| crystal | symmetry | functional | remark | result |
|---|---|---|---|---|
| AgZnF₅ | C2/c, #15 | r2SCAN | - | electron effective mass for density of states calculations 3.5 m_e; CB effective density of states at room temperature 1.6e+20 cm^-3; ΔE to next CB 0.20 eV; effective hole mass 1.8 m_e; hole DOS effective mass 3.6 m_e; effective valence band density of states (300 K) 1.7e+20 cm^-3 |
| Sn₂VF₆ | P3̄m1, #164 | r²SCAN+U | - | net spin moment 0.00 μB per atom |
| TaNbRhIr | I4̄m2, #119 | r2SCAN | - | Nb–Rh nearest-neighbor distance 2.79 angstrom; Ta–Ir nearest-neighbor distance 2.79 angstrom; Ta–Rh nearest-neighbor distance 2.79 angstrom |
| Nb6V3Ni3C2 | Imm2 | r2SCAN | - | electron occupation of the 2p subshell per carbon atom 3.2; centroid of the occupied C 2p PDOS (EF = 0) -4.17 eV |
| Sc3Ga5 | Cmcm | r2SCAN | - | E_f -0.65 eV atom⁻¹ |
| Rb₂I₂Br₅ | P1, #1 | r²SCAN+rVV10 | - | average Bader volume of Rb 29.6 Å^3; average Bader volume of I 40.7 Å^3; average Bader volume of Br 39.0 Å^3 |
| CeTe₂Br₂ | C2/m, #12 | r²SCAN+rVV10 | - | hole mass mh at 3 degrees from [101] 2.4 m_e; hole mass mh at 3 degrees from [101̄] 6.8 m_e; mh* (∥ b) 11 m_e |
| PdAsTe | P2₁3, #198 | r2SCAN | metallic, and in good metals electrons carry most of the heat | B/G 2.44; longitudinal wave speed cL 4.31 km s⁻¹; shear-wave speed cs 2.22 km s⁻¹; vm 2.49 km s⁻¹; ΘD 266 K; κph,min 0.63 W/mK |
| Y₄Mn₇Ge₆ | Im3̄m, #229 | r2SCAN | - | electric field gradient Vzz at Y 4.76 ×10²¹ V/m²; (Vxx − Vyy)/Vzz at the Y site 0.00; electric field gradient Vzz at Ge 2.93 ×10²¹ V/m²; (Vxx − Vyy)/Vzz at the Ge site 0.35; magnitude of the Ge quadrupole coupling constant 13.9 MHz; highest nuclear quadrupole resonance frequency of germanium 2.29 MHz |
| LiPbMnO₄ | Imma, #74 | r²SCAN+U | - | splitting between the top valence band and the next same-spin band 0.86 eV |
| CaLa₅N₆ | C2/m, #12 | r2SCAN | - | product of resistivity and electron mean free path along the least favourable axis 626 ×10⁻¹⁶ Ω m² |
| Ga₂SeS₂ | Cc, #9 | r2SCAN | - | ⟨q_Bader⟩(Ga) 1.23 e; ⟨q_Bader⟩(Se) -0.71 e; ⟨q_Bader⟩(S) -0.88 e |